{"formula": "Ru (elemental ruthenium)", "sg": "P6_3/mmc, hexagonal", "case": "Si_Ru + O_i defect complex, supercell, N_sites = 96", "xc": "RPBE on rescaled r2SCAN geometries", "remark": "not checked against measurements", "binding energy (most stable structure identified, positive for attraction and negative for repulsion) [eV]": 1.253}
{"formula": "Mo", "sg": "Im-3m", "case": "Mg-C pair (Mg on Mo's site and interstitial C), 108-site supercell", "xc": "r²SCAN", "remark": "not checked against measurements; the interaction reaches far, so further shells and periodic images may matter", "binding energy (most stable structure identified, positive for attraction and negative for repulsion) [eV]": 0.277}
{"formula": "single V atom on suspended 1H-MoS2 monolayer with three S-column vacancies surrounding a single ring", "xc": "HSE06+rVV10 on r2SCAN+rVV10 geometries", "remark": "the same calculation in r2SCAN+rVV10 missed its lab check", "E_b at the lowest-energy site, relative to the free atom (positive = bound) [eV]": 4.34, "saddle-point energy for passing through, measured from the free-atom limit [eV]": -2.88, "ΔE at the most stable site, relative to an adatom on the defect-free sheet [eV]": -2.33, "ΔE_TS for passing through the sheet (ref. adatom on pristine sheet) [eV]": -0.87}
{"formula": "NiSi (nickel monosilicide)", "sg": "Pnma, orthorhombic", "case": "As–N complex, with As substituting for Si and N sitting off-center in the Ni vacancy,, structure type: MnP, supercell: 96 sites, pair distance: 3.14 Å, site-to-site distance: 2.39 Å, shared host neighbors: none, N coordination: 3 Si + 1 Ni", "xc": "PBEsol on rescaled r2SCAN geometries", "remark": "not checked against measurements; may include binding to the vacancy beside N; the interaction reaches far, so further shells and periodic images may matter", "binding energy (positive for attraction) [eV]": 0.255}
{"formula": "Cu (copper)", "sg": "Fm-3m, cubic", "case": "Mg-P complex formed by replacing two Cu atoms with one Mg and one P, 108-site cell, d_pair = 4.40 Å, site-to-site distance 4.37 Å, 2 host neighbors in common", "xc": "r²SCAN", "remark": "this method missed its lab check on indium's pairs in Cu and Ag", "binding energy (positive for attraction) [eV]": 0.003}
{"formula": "Co (cobalt metal)", "sg": "Fm-3m, cubic", "case": "pair of substitutional titanium atoms on the Co sublattice, 108-site supercell, 4.29 Å apart on lattice sites 4.30 Å apart, 2 shared host neighbours, parallel moments", "xc": "RPBE on rescaled r2SCAN geometries", "remark": "the same calculation in r2SCAN missed its lab check on indium's pairs in Cu and Ag", "binding energy (positive for attraction) [eV]": -0.022}
{"formula": "one B atom on free-standing monolayer h-BN with a 21.8° tilt boundary of pentagons and heptagons, with B-B bonds", "case": "the relaxed defect's two sides differ, and one is called the upper", "xc": "RPBE-D3(0) on r2SCAN+rVV10 geometries", "remark": "barely checked against measurements", "binding energy E_b at the lowest-energy site (with respect to the isolated atom, positive for binding) [eV]": 2.74, "ΔE vs a pristine-sheet adatom (deepest site) [eV]": -2.17}
{"formula": "one Se atom on suspended graphene with a hexagonal hexavacancy whose 6 edge carbons are substituted with O", "xc": "RPBE-D3(0) on r2SCAN+rVV10 geometries", "remark": "barely checked against measurements", "binding energy E_b at the lowest-energy site (with respect to the isolated atom, positive for binding) [eV]": 1.07}